Simulation summary

Calculations on CeSeBr in #14 with r²SCAN+rVV10 yield an electron density-of-states effective mass of 17 m_e, an effective density of states for electrons at room temperature of 1.8e+21 per cm³, a CB1–CB2 separation within the CBM spin channel of 0.00 eV, a separation between the spin-up and spin-down conduction band minima of 0.68 eV, a hole density-of-states effective mass of 26 m_e and a VB effective density of states at room temperature of 3.2e+21 per cm³. Calculations on C$_5$H$_8$N$_6$O in #2 with r²SCAN+rVV10 yield an electron density-of-states effective mass of 4.3 m_e, an effective density of states for electrons at room temperature of 2.3e+20 per cm³, an energy separation between the two lowest conduction bands of 0.29 eV, an effective mass of holes of 5.6 m_e, a hole density-of-states effective mass of 9.7 m_e and a VB effective density of states at room temperature of 7.6e+20 per cm³. Calculations on Zn$_7$Sb$_2$O$_{12}$ in #15 with r²SCAN yield an electron density-of-states effective mass of 0.26 m_e, an effective density of states for electrons at room temperature of 3.4e+18 per cm³, an energy separation between the two lowest conduction bands of 1.60 eV, an effective mass of holes of 3.6 m_e, a hole density-of-states effective mass of 5.7 m_e and a VB effective density of states at room temperature of 3.4e+20 per cm³. With r²SCAN+rVV10, we obtain for KYMgBr6 in P-31c an electron density-of-states effective mass of 2.9 m_e, an effective density of states for electrons at room temperature of 1.2e+20 per cm³, an energy separation between the two lowest conduction bands of 0.00 eV, an effective mass of holes of 4.4 m_e, a hole density-of-states effective mass of 9.4 m_e and a VB effective density of states at room temperature of 7.3e+20 per cm³. Calculations on MgMn$_2$S$_4$ in #141 with r²SCAN yield an electron density-of-states effective mass of 0.92 m_e, an effective density of states for electrons at room temperature of 2.2e+19 per cm³, a CB1–CB2 separation within the CBM spin channel of 0.12 eV, an effective mass of holes of 0.97 m_e, a hole density-of-states effective mass of 2.1 m_e and a VB effective density of states at room temperature of 7.6e+19 per cm³. Calculations on MgNiCrO(PO$_4$)$_2$ in #62 with r²SCAN+U yield an electron density-of-states effective mass of 9.1 m_e, an effective density of states for electrons at room temperature of 6.8e+20 per cm³, a CB1–CB2 separation within the CBM spin channel of 0.00 eV, a separation between the spin-up and spin-down conduction band minima of 1.80 eV, an effective mass of holes of 4.9 m_e and a hole density-of-states effective mass of 4.4 m_e. Calculations on Mo(SO$_4$)$_2$ in #2 with r²SCAN+U+rVV10 yield an electron density-of-states effective mass of 6.8 m_e, an effective density of states for electrons at room temperature of 4.5e+20 per cm³, a CB1–CB2 separation within the CBM spin channel of 2.93 eV, a separation between the spin-up and spin-down conduction band minima of 1.21 eV, an effective mass of holes of 2.4 m_e and a hole density-of-states effective mass of 4.8 m_e. Calculations on LiCa$_2$ScTe$_4$ in #10 with r²SCAN+rVV10 yield an electron density-of-states effective mass of 0.84 m_e, an effective density of states for electrons at room temperature of 1.9e+19 per cm³, an energy separation between the two lowest conduction bands of 0.97 eV, an effective mass of holes of 0.53 m_e, a hole density-of-states effective mass of 0.69 m_e and a VB effective density of states at room temperature of 1.4e+19 per cm³.